Relaxed structures from a DFT study of an O vacancy near the interface of Al2O3 on In-terminated InAs(001)

They can include metastable forms and reference structures, such as a clean host or a free molecule. Learned potentials proposed many of the starting structures, and made any amorphous part.

A periodic cell (Al62As40H2In48O103, charge +2), relaxed in r2SCAN:
255
Lattice="12.2171 0 0 0 12.2171 0 -0.1269 -0.2775 28.9809" pbc="T T T"
In 3.382 5.486 0.027
O 8.3 7.962 -0.003
In 11.515 3.364 0.308
In 2.807 0.233 0.364
In 6.219 2.949 0.494
H 10.641 5.026 0.518
In 6.41 8.708 0.479
In 11.945 9.165 0.51
In 9.149 12.042 0.52
In 9.175 6.249 0.934
As 1.482 4.412 1.58
As 4.472 7.392 1.615
As 1.477 10.686 1.755
As 10.65 1.467 1.887
As 4.45 1.595 1.879
As 7.412 10.681 1.908
As 7.556 4.572 2.041
As 10.756 7.715 2.311
In 3.014 9.041 3.192
In 0.026 -0.021 3.396
In 5.903 -0.032 3.417
In 9.109 2.962 3.445
In 2.893 3.072 3.393
In 0.144 5.955 3.358
In 5.927 6.086 3.432
In 8.999 9.257 3.494
As 7.513 1.446 4.899
As 1.48 1.486 4.944
As 4.447 4.527 4.942
As 10.701 4.494 4.865
As 1.562 7.566 4.866
As 7.512 7.594 4.907
As 4.447 10.545 4.853
As 10.644 10.713 4.925
In 9.086 6.008 6.339
In 5.988 2.959 6.428
In 12.132 9.04 6.357
In 5.994 9.079 6.445
In 2.962 12.084 6.41
In 9.047 -0.06 6.45
In 12.104 2.95 6.458
In 2.979 6.057 6.501
As 4.486 1.388 7.933
As 1.415 4.482 7.948
As 7.554 4.489 7.895
As 10.597 7.5 7.891
As 1.42 10.562 7.906
As 10.567 1.439 7.974
As 4.535 7.541 8.005
As 7.526 10.6 7.957
In 2.92 2.905 9.426
In 9.033 8.989 9.418
In 2.975 9.086 9.448
In 12.073 12.049 9.425
In 9.013 2.953 9.469
In 6.032 5.943 9.495
In 12.051 5.939 9.473
In 5.996 12.104 9.507
As 1.361 1.384 10.935
As 1.459 7.469 10.863
As 10.588 10.478 10.93
As 7.516 1.433 11.025
As 4.463 4.375 10.962
As 7.548 7.47 11.01
As 4.45 10.597 11.03
As 10.539 4.398 11.052
In 2.895 5.915 12.413
In -0.034 8.951 12.392
In 9.046 12.003 12.411
In 2.872 -0.07 12.501
In 12.04 2.793 12.543
In 5.95 8.965 12.492
In 5.907 2.866 12.581
In 9.068 5.969 12.585
As 7.456 10.571 13.925
As 1.384 4.374 13.976
As 4.343 7.446 13.951
As 10.792 7.415 13.952
As 1.373 10.541 13.96
As 10.605 1.132 14.089
As 7.381 4.497 14.093
As 4.376 1.319 14.16
In 8.615 2.442 15.098
In 9.162 9.076 15.166
In 3.154 3.214 15.492
In 2.892 9.096 15.508
In -0.022 5.856 15.589
In 5.741 5.938 15.63
In 5.776 11.775 15.633
H 8.234 7.576 15.707
In 11.968 11.643 15.704
O 7.055 1.249 15.849
O 10.976 9.853 16.24
O 4.695 9.987 16.157
O 3.99 4.944 16.45
O 1.411 6.709 16.956
O 6.337 7.428 17.013
O 8.817 2.585 17.149
O 11.128 5.021 17.056
O 1.177 0.064 17.202
O 2.356 2.613 17.343
O 3.736 7.647 17.332
Al 5.142 8.684 17.275
O 8.323 9.624 17.262
O 1.737 9.607 17.427
O 11.426 1.754 17.5
Al 3.023 6.017 17.5
Al 7.986 7.848 17.548
Al 7.18 1.29 17.606
O 8.222 5.334 17.648
O 9.801 7.606 17.644
Al 0.875 1.696 17.835
Al 10.727 9.117 17.819
O 5.945 0.034 17.866
Al 9.896 5.856 17.856
Al 1.347 8.06 18.113
O 8.617 0.359 18.202
Al 9.919 1.656 18.321
Al 8.149 3.737 18.295
Al 1.866 11.121 18.323
Al 8.643 10.855 18.45
O 6.681 2.746 18.583
O 5.741 9.607 18.611
O 10.403 10.589 18.762
O 2.553 4.936 18.945
O 11.999 8.439 18.901
O 3.411 11.427 18.939
Al 2.809 3.185 18.972
Al 5.095 11.211 18.976
O 5.506 5.094 19.288
O 7.621 7.593 19.361
O 1.34 2.282 19.543
O 9.237 2.966 19.504
O 2.221 7.426 19.483
O 9.835 5.745 19.623
O 0.79 11.486 19.825
Al 5.741 3.495 19.908
Al 6.286 6.47 19.879
O 8.042 10.201 19.932
O 10.607 0.874 19.99
O 4.138 2.64 20.039
Al 11.208 11.451 20.051
Al 6.566 9.16 20.203
O 5.237 7.825 20.32
Al 1.838 5.77 20.414
O 0.058 6.132 20.442
Al 3.525 7.908 20.562
Al 11.655 7.854 20.573
Al 10.929 5.041 20.782
Al 8.859 6.764 20.76
O 5.583 10.805 20.762
Al 9.89 2.187 20.925
O 9.909 8.189 20.945
Al 0.725 2.798 21.112
O 11.264 3.344 21.142
Al 1.589 -0.104 21.316
O 7.318 6.087 21.281
O 3.047 9.449 21.262
O 6.608 3.572 21.434
Al 8.944 9.767 21.41
O 1.58 4.276 21.524
O 3.071 6.489 21.514
O 10.635 10.605 21.52
O 3.32 0.098 21.593
Al 4.208 1.696 21.644
O 5.915 1.156 21.683
O 7.407 8.769 21.921
Al 4.149 10.701 21.923
O 0.836 1.319 22.046
O 0.335 8.351 21.969
O 9.889 5.621 22.069
O 8.908 1.684 22.249
Al 6.627 11.838 22.242
O 8.297 11.203 22.312
Al 1.747 9.375 22.519
O 0.916 10.962 22.454
Al 7.118 2.337 22.666
Al 6.949 5.066 22.667
O 3.562 2.724 22.883
O 5.18 5.096 23.014
Al 3.978 6.376 22.988
Al 11.495 10.792 23.073
O 4.884 7.836 23.175
O 5.405 11.013 23.188
Al 1.368 4.541 23.319
Al 9.045 0.227 23.414
O 8.018 3.865 23.428
O 0.112 5.769 23.419
Al 6.605 8.055 23.366
O 10.993 0.28 23.554
O 3.062 10.389 23.626
O 7.274 0.673 23.734
Al 10.562 5.49 23.67
Al 0.234 1.426 23.771
Al 0.124 7.616 23.809
O 1.898 8.203 23.808
O 0.507 3.14 23.934
Al 4.574 3.684 23.919
O 2.753 5.47 24.047
O 7.313 6.498 23.969
O 5.975 2.669 24.157
O 11.665 9.455 24.204
O 10.518 7.096 24.346
Al 4.302 11.303 24.484
O 6.676 9.018 24.926
O 9.048 11.317 24.878
O 10.074 4.318 25.017
Al 8.367 3.638 25.102
Al 2.788 9.111 25.062
O 4.423 0.658 25.16
O 0.931 0.828 25.318
Al 6.444 1.286 25.263
Al 7.584 10.438 25.461
O 4.458 4.51 25.571
Al 3.334 5.889 25.726
O 0.455 7.549 25.711
O 8.158 2.008 25.764
Al 7.382 6.379 25.788
O 3.651 7.67 25.754
O 4.301 10.092 25.783
Al 12.074 9.261 25.954
O 1.56 10.027 26.046
O 7.294 4.602 26.137
Al 10.492 6.993 26.085
O 6.506 11.707 26.102
Al 5.295 8.393 26.165
O 11.507 10.917 26.45
Al 0.873 11.617 26.401
O 8.813 7.044 26.546
Al 9.808 11.209 26.508
Al 10.938 4.03 26.578
O 5.943 6.85 26.595
Al 4.165 1.396 26.742
Al 5.681 4.053 26.737
Al 1.291 1.929 26.776
O 5.716 2.24 26.768
O 11.427 5.685 26.932
O 8.525 9.982 26.875
O 2.88 2.468 26.991
O 10.797 8.474 27.005
O 2.278 5.653 27.109
Al 5.225 10.952 27.098
O 0.033 3.032 27.191
Al 0.77 6.608 27.202
Al 8.707 1.838 27.46
O 9.603 0.331 27.564
O 9.732 3.261 27.597
O 5.662 9.375 27.688
O 4.213 -0.058 27.818
O 1.291 0.398 27.785
Al 9.168 8.65 27.831
O 5.086 4.29 28.385
O 0.87 7.582 28.588
O 7.644 1.504 28.8
O 10.012 9.884 28.968

A periodic cell (Al62As40H2In48O103, charge +2), relaxed in HSE06:
255
Lattice="12.2171 0 0 0 12.2171 0 -0.1269 -0.2775 28.9809" pbc="T T T"
In 3.364 5.431 0.002
In 2.739 0.193 0.317
In 11.753 2.911 0.37
In 6.3 8.83 0.495
In 11.912 9.066 0.539
In 8.962 6.264 0.636
In 9.189 11.854 0.578
In 6.188 2.985 0.664
As 1.398 4.43 1.595
As 4.44 7.364 1.62
As 1.421 10.657 1.762
As 4.361 1.56 1.89
As 10.583 1.312 2.022
As 7.383 10.659 1.996
As 7.567 4.63 2.104
As 10.597 7.546 2.181
In 2.973 9.011 3.176
In 5.841 -0.022 3.443
In 2.818 3.041 3.398
In 0.011 5.949 3.392
In 9.065 2.97 3.471
In 5.892 6.087 3.462
In 8.984 9.127 3.493
In 0.014 12.092 3.487
As 1.503 7.542 4.847
As 7.478 1.431 4.913
As 10.662 4.449 4.923
As 4.393 4.503 4.928
As 4.407 10.512 4.854
As 10.591 10.613 4.945
As 1.443 1.453 4.976
As 7.469 7.562 4.96
In 5.942 2.951 6.425
In 9.039 5.973 6.377
In 12.103 8.995 6.388
In 2.942 12.056 6.422
In 9.016 12.114 6.439
In 12.082 2.909 6.496
In 2.929 6.033 6.479
In 5.956 9.071 6.462
As 4.458 1.374 7.938
As 7.506 4.456 7.918
As 10.564 7.464 7.913
As 1.393 10.537 7.913
As 10.53 1.394 7.979
As 1.391 4.463 7.955
As 4.489 7.512 7.992
As 7.497 10.583 7.966
In 2.899 2.894 9.431
In 9.011 8.976 9.42
In 2.95 9.06 9.444
In 12.056 12.028 9.433
In 8.99 2.924 9.47
In 5.989 5.931 9.497
In 12.028 5.911 9.479
In 5.977 12.1 9.502
As 1.338 1.377 10.94
As 1.432 7.448 10.858
As 10.57 10.461 10.932
As 7.499 1.412 11.027
As 4.427 4.369 10.978
As 10.525 4.368 11.049
As 7.528 7.45 10.998
As 4.425 10.589 11.006
In 2.842 5.897 12.425
In -0.052 8.931 12.383
In 9.037 11.992 12.41
In 2.882 -0.057 12.484
In 5.937 8.969 12.453
In 12.024 2.781 12.558
In 5.895 2.859 12.565
In 9.072 5.964 12.565
As 4.298 7.482 13.897
As 7.454 10.544 13.903
As 1.351 10.562 13.922
As 1.35 4.359 14.015
As 10.786 7.406 13.952
As 10.582 1.122 14.1
As 7.39 4.488 14.057
As 4.407 1.289 14.154
In 8.591 2.437 15.109
In 9.166 9.082 15.172
In 3.156 3.165 15.47
In 5.747 5.986 15.504
In 2.913 9.183 15.451
In -0.062 5.852 15.63
H 8.312 7.559 15.735
In 11.976 11.636 15.694
In 5.834 11.747 15.651
O 7.045 1.253 15.883
O 10.98 9.851 16.237
O 4.696 10.006 16.164
O 4.036 4.927 16.33
O 6.324 7.489 16.856
O 1.43 6.669 16.959
O 8.844 2.604 17.138
O 11.088 5.132 17.133
O 1.127 0.045 17.233
O 8.222 9.697 17.198
O 3.7 7.63 17.292
Al 5.106 8.674 17.264
O 2.415 2.567 17.351
Al 3.063 5.973 17.365
O 11.486 1.864 17.541
Al 7.936 7.93 17.526
O 1.817 9.631 17.452
Al 7.213 1.257 17.635
O 9.755 7.682 17.728
O 8.223 5.352 17.78
Al 10.81 9.098 17.815
O 6.029 -0.05 17.897
Al 0.918 1.688 17.88
Al 9.863 5.933 17.975
Al 1.495 8.049 18.087
O 8.688 0.356 18.158
Al 9.961 1.679 18.308
Al 8.169 3.723 18.309
Al 8.658 10.851 18.423
Al 1.884 11.148 18.364
O 6.721 2.703 18.615
O 5.545 9.538 18.699
O 2.667 4.9 18.833
O 12.097 8.405 18.85
O 10.418 10.54 18.76
O 3.421 11.553 18.933
Al 2.91 3.134 18.968
Al 5.081 11.21 19.009
O 7.456 7.714 19.248
O 5.634 5.068 19.394
O 9.257 2.952 19.497
O 2.338 7.402 19.502
O 1.471 2.223 19.591
O 9.933 5.771 19.738
Al 6.443 6.45 19.927
O 8.026 10.208 19.901
O 0.808 11.522 19.873
O 10.617 0.844 19.962
Al 5.848 3.465 19.976
Al 11.22 11.434 20.039
O 4.226 2.65 20.067
Al 1.918 5.764 20.209
Al 6.571 9.107 20.175
O 0.174 6.128 20.365
O 5.277 7.697 20.495
Al 11.704 7.838 20.516
Al 3.575 7.893 20.637
Al 11.112 4.98 20.742
O 5.587 10.839 20.797
Al 9.948 2.179 20.895
O 11.386 3.282 20.911
O 9.962 8.134 21.023
Al 0.824 2.811 21.134
Al 9.179 6.568 21.157
O 3.085 9.456 21.234
O 7.528 6.083 21.313
Al 1.563 -0.019 21.396
O 1.709 4.307 21.377
Al 8.935 9.763 21.375
O 6.766 3.575 21.478
O 10.607 10.591 21.488
O 3.31 0.159 21.626
O 3.036 6.414 21.646
O 5.951 1.205 21.718
Al 4.241 1.733 21.681
O 0.375 8.391 21.865
O 7.445 8.792 21.913
Al 4.14 10.739 21.952
O 0.844 1.415 22.18
O 8.962 1.683 22.219
O 10.195 5.424 22.18
Al 6.614 11.853 22.215
O 8.272 11.206 22.302
Al 1.731 9.405 22.444
O 0.885 10.983 22.455
Al 7.21 2.333 22.72
Al 7.103 5.037 22.684
Al 1.969 5.277 22.848
O 3.625 2.864 22.852
O 5.353 5.095 23.02
Al 4.286 6.454 22.984
Al 11.469 10.739 23.04
O 4.982 7.97 23.202
O 5.377 11.148 23.223
Al 9.059 0.207 23.38
O 0.453 5.81 23.37
Al 6.705 8.121 23.37
O 10.929 0.21 23.521
O 8.107 3.849 23.544
O 3.057 10.418 23.55
O 11.726 3.277 23.72
O 1.878 8.26 23.732
O 7.369 0.742 23.781
Al -0.102 1.593 23.765
Al 11.04 4.988 23.779
O 7.368 6.537 23.927
Al 0.152 7.578 23.865
Al 4.659 3.71 23.959
O 3.111 5.703 24.094
O 11.561 9.377 24.149
O 6.018 2.641 24.198
O 10.754 6.732 24.378
Al 4.196 11.407 24.464
O 6.686 9.063 24.93
O 9.003 11.351 24.903
Al 2.671 9.193 25.018
O 4.018 0.701 25.183
Al 8.411 3.697 25.237
O 0.735 1.067 25.303
Al 6.607 1.349 25.344
O 10.03 4.39 25.419
Al 7.534 10.508 25.464
O 4.474 4.419 25.614
Al 7.27 6.373 25.719
O 0.608 7.687 25.716
O 4.27 10.187 25.732
Al 3.719 6.073 25.825
O 3.546 7.873 25.789
Al 12.002 9.283 25.907
O 1.468 10.198 25.894
O 8.222 2.093 25.97
Al 5.204 8.516 26.042
Al 10.402 6.841 26.067
O 6.425 11.785 26.053
O 7.232 4.631 26.195
O 5.631 6.788 26.226
Al 0.749 11.746 26.282
O 8.682 7.123 26.428
O 11.427 10.949 26.395
Al 9.74 11.234 26.534
Al 4.111 1.387 26.763
Al 1.307 1.995 26.791
O 5.697 2.155 26.754
Al 5.667 3.936 26.781
Al 10.934 4.114 26.925
O 10.705 8.422 26.855
O 8.436 10.05 26.902
O 11.581 5.753 26.986
O 2.481 5.792 27.113
Al 5.168 10.984 27.063
O 2.881 2.483 27.177
Al 0.911 6.711 27.155
O 0.11 3.099 27.32
O 5.618 9.385 27.616
O 9.545 0.287 27.683
O 1.224 0.424 27.728
Al 8.739 1.848 27.68
Al 9.09 8.628 27.715
O 4.19 -0.063 27.859
O 9.934 3.116 28.022
H 9.459 5.391 28.14
O 5.1 4.251 28.42
O 0.933 7.676 28.558
O 7.573 1.566 28.91
O 7.987 7.789 28.867
O 10.021 9.788 28.898

A periodic cell (Al62As40H2In48O103, charge +1, net moment 1 μB), relaxed in HSE06:
255
Lattice="12.2171 0 0 0 12.2171 0 -0.1269 -0.2775 28.9809" pbc="T T T"
In 3.327 5.525 0.03
O 10.171 10.033 0.024
In 2.678 0.227 0.292
In 8.933 6.171 0.588
In 6.314 8.839 0.552
In 11.96 9.026 0.58
In 6.165 3.083 0.667
In 9.318 11.848 0.676
As 1.419 4.254 1.441
As 4.466 7.375 1.668
As 4.407 1.517 1.843
As 1.462 10.634 1.779
As 10.773 1.41 1.886
As 7.442 10.665 2.015
As 10.609 7.437 2.122
As 7.556 4.637 2.18
In 2.994 9.006 3.22
In 2.861 3.016 3.333
In 0.059 5.82 3.269
In 5.885 -0.03 3.447
In 9.157 2.944 3.384
In 5.897 6.089 3.53
In 9.04 9.07 3.46
In 0.018 12.107 3.452
As 1.497 7.464 4.796
As 7.552 1.432 4.878
As 10.704 4.427 4.901
As 4.395 4.467 4.939
As 4.445 10.516 4.873
As 10.628 10.588 4.918
As 1.484 1.444 4.951
As 7.509 7.571 4.982
In 6.003 2.941 6.409
In 9.093 5.966 6.369
In 12.145 8.967 6.361
In 2.974 12.067 6.426
In 9.057 12.097 6.426
In 12.132 2.901 6.483
In 2.936 6.016 6.481
In 6.001 9.086 6.485
As 4.508 1.376 7.941
As 7.552 4.459 7.914
As 10.604 7.468 7.923
As 1.426 10.527 7.903
As 10.569 1.393 7.97
As 1.42 4.449 7.986
As 4.516 7.508 7.984
As 7.538 10.597 7.994
In 9.062 8.992 9.448
In 12.104 12.041 9.432
In 2.958 2.892 9.458
In 9.034 2.93 9.478
In 6.032 5.939 9.497
In 12.058 5.914 9.504
In 2.994 9.07 9.451
In 6.018 12.117 9.537
As 1.474 7.459 10.866
As 1.394 1.369 10.969
As 4.506 4.361 10.999
As 7.567 7.458 11.013
As 10.595 10.523 10.956
As 4.461 10.6 11.037
As 7.528 1.452 11.059
As 10.549 4.377 11.083
In 2.918 5.907 12.413
In -0.004 8.985 12.363
In 5.996 8.99 12.484
In 9.081 12.074 12.467
In 2.932 -0.051 12.557
In 12.076 2.793 12.579
In 9.074 5.963 12.618
In 5.969 2.896 12.663
As 4.362 7.473 13.903
As 10.817 7.462 13.905
As 7.477 10.619 13.923
As 1.432 4.37 14.006
As 1.385 10.559 13.966
As 10.619 1.201 14.18
As 4.422 1.36 14.239
As 7.43 4.511 14.201
In 9.2 9.121 15.138
In 8.729 2.554 15.362
In -0.017 5.892 15.536
In 2.933 9.122 15.476
In 3.132 3.206 15.615
In 5.672 5.963 15.626
H 8.226 7.678 15.662
In 11.989 11.667 15.718
In 5.872 11.833 15.695
O 7.171 1.289 16.003
O 4.722 10.035 16.126
O 10.984 9.881 16.237
O 3.976 4.955 16.522
O 10.841 5.088 16.737
O 6.356 7.478 16.936
O 1.36 6.635 17.02
O 1.165 0.054 17.222
O 3.737 7.641 17.154
Al 5.131 8.698 17.211
O 8.272 9.77 17.228
O 8.904 2.627 17.409
O 1.746 9.577 17.434
O 2.347 2.563 17.452
Al 7.942 8.031 17.542
Al 3.006 6.034 17.593
O 9.736 7.689 17.597
Al 7.23 1.305 17.766
O 11.433 1.713 17.783
Al 9.777 5.91 17.757
Al 10.746 9.148 17.816
O 5.997 0.011 17.923
O 8.135 5.294 17.89
Al 0.889 1.631 18.032
Al 1.35 8.03 18.114
Al 1.863 11.096 18.321
O 8.641 0.413 18.427
Al 8.656 10.907 18.483
Al 8.188 3.714 18.579
O 5.665 9.56 18.609
Al 9.951 1.701 18.672
O 6.697 2.727 18.744
O 10.418 10.626 18.746
O 12.01 8.435 18.896
O 3.409 11.426 18.919
O 2.59 4.838 19.012
Al 5.086 11.182 18.978
Al 2.849 3.09 19.082
O 2.41 7.325 19.336
O 7.58 7.677 19.294
O 5.513 5.075 19.444
O 10.037 5.866 19.497
O 1.497 2.119 19.734
Al 6.401 6.452 19.842
O 0.795 11.481 19.817
O 9.172 2.945 19.854
O 8.021 10.192 19.914
O 4.206 2.612 20.137
Al 5.782 3.493 20.058
Al 11.209 11.469 20.074
Al 6.572 9.11 20.166
O 10.641 0.887 20.28
O 11.512 3.417 20.425
Al 1.931 5.687 20.45
O 0.237 6.198 20.395
O 5.292 7.757 20.35
Al 3.586 7.864 20.526
Al 11.144 5.059 20.564
Al 11.639 7.835 20.558
Al 9.061 6.627 20.795
O 5.57 10.751 20.753
O 9.893 8.156 20.932
O 7.481 6.048 21.211
O 3.024 9.378 21.221
Al 1.632 -0.127 21.305
Al 10.134 2.334 21.294
Al 0.673 2.771 21.276
Al 8.922 9.718 21.37
O 10.614 10.479 21.424
O 3.102 6.487 21.525
O 3.376 0.026 21.587
O 5.965 1.072 21.642
O 6.725 3.557 21.575
Al 4.248 1.61 21.666
O 1.635 4.248 21.697
O 10.155 5.593 21.91
O 7.373 8.799 21.915
Al 4.134 10.6 21.928
O 0.27 8.321 21.975
O 1.044 1.267 22.173
Al 6.61 11.703 22.184
O 8.297 11.166 22.293
O 8.871 1.708 22.426
O 0.879 10.894 22.383
Al 1.704 9.313 22.461
Al 7.125 2.144 22.59
O 11.361 2.687 22.725
Al 7.096 5.137 22.675
O 3.88 2.668 22.973
O 5.306 5.153 22.989
Al 4.094 6.422 22.96
Al 11.456 10.592 22.962
O 4.856 7.941 23.158
O 5.416 10.899 23.164
Al 8.976 0.141 23.441
Al 1.567 4.788 23.413
Al 6.564 8.172 23.372
O 10.847 -0.007 23.463
Al 12.058 1.273 23.502
O 8.515 4.43 23.5
O 0.099 5.654 23.604
O 3.052 10.411 23.576
Al 10.315 5.251 23.673
O 7.183 0.576 23.762
O 1.785 8.271 23.83
Al 4.853 3.713 23.924
O 7.247 6.633 23.941
Al 0.026 7.546 23.877
O 2.926 5.695 24.107
O 6.455 2.882 24.169
O 11.511 9.363 24.184
O 10.436 6.917 24.336
Al 4.311 11.328 24.418
O 4.535 0.704 25.007
O 6.591 9.066 24.985
O 8.918 11.333 24.965
O 0.661 1.064 25.123
Al 8.317 3.649 25.08
Al 2.634 9.251 25.055
Al 6.55 1.278 25.324
O 10.075 4.23 25.277
O 4.526 4.456 25.537
Al 7.49 10.461 25.565
Al 7.258 6.414 25.727
O 0.421 7.66 25.733
Al 1.374 2.587 25.831
Al 3.66 6.068 25.798
O 3.502 7.884 25.806
O 4.234 10.213 25.771
O 8.231 2.037 25.879
Al 11.977 9.366 25.919
O 1.426 10.287 25.956
O 7.257 4.649 26.148
Al 10.388 6.993 26.074
Al 5.155 8.501 26.121
O 6.463 11.749 26.218
O 5.612 6.788 26.301
O 11.382 11.04 26.38
Al 0.682 11.899 26.37
O 8.665 7.142 26.499
Al 4.145 1.376 26.588
Al 9.687 11.219 26.574
O 5.683 2.221 26.676
O 2.8 2.358 26.67
Al 5.686 3.998 26.767
Al 10.933 4.125 26.799
O 0.244 3.274 26.917
O 10.673 8.54 26.9
O 11.424 5.808 27.009
O 8.411 10.018 26.984
O 2.418 5.758 27.074
Al 0.829 6.667 27.146
Al 5.133 10.99 27.118
Al 8.765 1.861 27.604
O 4.061 -0.015 27.731
O 9.465 0.249 27.735
O 5.533 9.386 27.693
Al 9.086 8.635 27.816
O 0.972 0.483 27.931
O 10.157 2.934 27.854
H 9.194 5.089 28.114
O 5.038 4.281 28.381
O 0.939 7.61 28.558
O 7.575 1.821 28.823
In 12.007 2.186 28.801
O 7.991 7.764 28.943
